Simulation summary

[DFT (LDA)] In3Al2P2Sb3 [R3m, rhombohedral]: lowest optical-branch frequency at the BZ center (negative for an imaginary mode) = 28.22 cm-1
[SevenNet-0 (machine-learned potential)] CoAlSi [P21/m]: lowest optical-branch frequency at the BZ center (negative for an imaginary mode) = 123.1 cm-1
[DFT-PBEsol] MnCoZn4 [P4/mmm]: lowest optical-branch frequency at the BZ center (negative for an imaginary mode) = 89.44 cm-1
[DFT (r2SCAN)] Sn3Ge5 [Pmm2]: lowest optical-branch frequency at the BZ center (negative for an imaginary mode) = 47.63 cm-1
[DFT-PBEsol] HfZrGe2O8 [Cm]: lowest optical-branch frequency at the BZ center (negative for an imaginary mode) = 88.93 cm-1, direction-averaged optical dielectric constant = 4.256, orientationally averaged refractive index in the long-wavelength limit = 2.063
[DFT-PBEsol] Ti6Si2C [P-62m, hexagonal]: lowest optical-branch frequency at the BZ center (negative for an imaginary mode) = 184.6 cm-1, ρab (phonon-limited, 300 K) = 54.75 μΩ cm, phonon contribution to the c-axis resistivity at 300 K = 8.255 μΩ cm, e-ph coupling constant = 0.151, electron MFP at 300 K = 10.83 nm
[DFT-PBEsol] FeBiTe [P2_1/c, monoclinic] (remark: doubtful: the cells may differ in a second way, such as a distortion that only some of them made, so their differences needn't come from the stated change): lowest optical-branch frequency at the BZ center (negative for an imaginary mode) = 64.06 cm-1
[DFT-PBEsol] aluminum telluride (Al2Te3) [Imm2, orthorhombic]: lowest optical-branch frequency at the BZ center (negative for an imaginary mode) = 32.74 cm-1, orientation-averaged phonon thermal conductivity at 300 K = 3.796 W m-1 K-1, directionally averaged lattice thermal conductivity at 300 K without isotope scattering = 3.904 W m-1 K-1
[DFT-PBEsol] Ca2LaTaO6 [C2/m], +2.25% shear strain between [100] and [010]: lowest optical-branch frequency at the BZ center (negative for an imaginary mode) = -38.22 cm-1, direction-averaged optical dielectric constant = 4.512, orientationally averaged refractive index in the long-wavelength limit = 2.124
[GFN1-xTB (tight binding)] RuCo2NiSi8 [P4/mmm, tetragonal] (remark: doubtful: it relaxed to a cell whose proportions differ from the given one's by over 8%): lowest optical-branch frequency at the BZ center (negative for an imaginary mode) = 26.66 cm-1
[MACE-MPA-0 (machine-learned potential)] W4Rh [R-3m]: lowest optical-branch frequency at the BZ center (negative for an imaginary mode) = 29.54 cm-1
[PET-OMAD-S (machine-learned potential)] ordered Mg0.75Hg0.25Te [P-43m, cubic]: lowest optical-branch frequency at the BZ center (negative for an imaginary mode) = 18.54 cm-1